Simulation summary

mercury pyroantimonate pyrochlore; r2SCAN; bulk modulus B: 177 GPa
K₂Ti₂O₃Se₂ [C2/m]; r2SCAN; electron effective mass mn* (density of states): 6.5 m0; conduction-band effective DOS at 300 K: 4.2e+20 per cm³; energy offset of the second conduction band from the first: 0.27 eV; effective mass of a hole (m*h): 1.3 m0; mh* (DOS): 2.2 m0; 300 K effective density of valence-band states NV: 8.3e+19 per cm³
V2MoRh [Cmcm]; r2SCAN; mean atoms-in-molecules (AIM) charge on V: 0.92 e; mean atoms-in-molecules (AIM) charge on Mo: -0.50 e; mean atoms-in-molecules (AIM) charge on Rh: -1.33 e
Ba₈Bi₃AsBr₄ [R3̄m]; r2SCAN+rVV10; mean Ba Bader volume: 31.4 Å³; mean Bi Bader volume: 60.0 Å³; mean As Bader volume: 50.5 Å³; mean Br Bader volume: 45.0 Å³
Sc₃IrPd₂Al₃ [P6̄2m]; r2SCAN; position of the reflectivity dip: 720 nm; dip reflectance: 51 %
B₂H₆ (boroethane) [P2₁/c]; r2SCAN+rVV10; formation energy relative to the convex hull: 14 meV/atom; E_coh per atom: 3.37 eV per atom; crystal density: 0.66 g/cc; vs experiment: B2H6 (phase not stated): density = 0.578 g/cm³ (90 K)
Fr₂KAl₃F₁₂ [R3̄m]; r2SCAN+SOC; spin splitting of the valence band: 0.00 meV; spin-splitting coefficient αVB: 0.00 eV Å; spin splitting of the conduction band: 0.00 meV; spin-splitting coefficient αCB: 0.00 eV Å
Sc2ZrCo2 [C2/c]; r2SCAN; E_form: -0.1 eV per atom